DFT results

1T-titanium disulfide, +2.4% shear strain between [1-100] and [11-20] by HSE06+D3(BJ) (remark: doubtful) -> theoretical smallest direct gap 0.897 eV
Ra₃Sr₃S₂O₄ (space group P1̄) by optB86b-vdW -> theoretical energy band gap 2.17 eV
Mg₅In (space group R32) by r2SCAN -> ρ × λ parallel to the c axis 10.88 10⁻¹⁶ Ω m²
Fe₂IrZn (space group P4/mmm) by HSE06 -> enthalpy of formation -0.23 eV/atom